Q: What does DFT-r2SCAN give for a titanium-for-hafnium substitution in intermetallic Mg3Hf2 (R-3m, rhombohedral) (site fraction 1/14)?
A: The DOS near E_F (about ±0.4 eV) is 0.597 states/eV per atom.

Q: What does DFT-PBEsol give for In substituting for Al in MoCo3Al2 (P4/mmm) (25% In)?
A: The DOS near E_F (about ±0.4 eV) is 0.671 states/eV per atom.

Q: What does r2SCAN+SOC give for a neutral vacant molybdenum site (site 3 of 4) in intermetallic TiMo7 (P4/mmm, tetragonal) (32-site supercell)?
A: The DOS near E_F (about ±0.4 eV) is 0.677 states/eV per atom.

Task: estimate the SOGGA result for a neutral vacant silicon site (site 2 of 3) in Zr2Pt3NiSi4 (zirconium platinum nickel silicide) (P-4m2, tetragonal) (40-site supercell).
Answer: DOS near E_F (about ±0.4 eV) 0.494 states/eV per atom

Task: estimate the GAM result for Zr2PdNiCu2Ga2 (P-4m2, tetragonal).
Answer: DOS near E_F (about ±0.4 eV) 0.402 states/eV per atom

Q: What does DFT-r2SCAN give for a hafnium-for-titanium substitution (14-fold site) in intermetallic Ti3Co4Zn (R-3m, rhombohedral) (site fraction 1/12)?
A: The DOS near E_F (about ±0.4 eV) is 0.409 states/eV per atom, the spin polarization around the Fermi energy is 56.97 %, the net spin magnetization integrated over the cell is 8.054 Bohr magnetons and the maximum site-projected spin moment is 1.153 Bohr magnetons.

Task: estimate the HISS result for intermetallic AgCu5 (P4/mmm, tetragonal).
Answer: DOS near E_F (about ±0.4 eV) 0.224 states/eV per atom

Task: estimate the DFT-r2SCAN result for a neutral vacant niobium site in HfNbMo2N4 (hafnium niobium molybdenum nitride) (P3m1, trigonal) (32-site supercell).
Answer: DOS near E_F (about ±0.4 eV) 0.459 states/eV per atom

Q: What does DFT-r2SCAN give for Ti substituting for Fe in MnFe2Si (Fm-3m) (1 in 16) (remark: doubtful: the cells may be in different spin or electronic states, so their differences needn't come from the stated change)?
A: The DOS near E_F (about ±0.4 eV) is 0.639 states/eV per atom, the spin polarization around the Fermi energy is 54.49 % and the net spin magnetization integrated over the cell is 26.02 Bohr magnetons.

Task: estimate the DFT-r2SCAN result for a tin-for-phosphorus substitution in BaAuP (barium gold phosphide) (P63/mmc, hexagonal) (25% Sn-doped).
Answer: DOS near E_F (about ±0.4 eV) 0.239 states/eV per atom

Task: estimate the DFT-r2SCAN result for intermetallic Ba2SrAg2 (P4/mbm, tetragonal).
Answer: DOS near E_F (about ±0.4 eV) 0.760 states/eV per atom

Task: estimate the DFT-r2SCAN result for a tantalum-for-niobium substitution in Hf2NbSb (hafnium niobium antimonide) (P4/mmm, tetragonal) (12.5% Ta-doped).
Answer: DOS near E_F (about ±0.4 eV) 0.614 states/eV per atom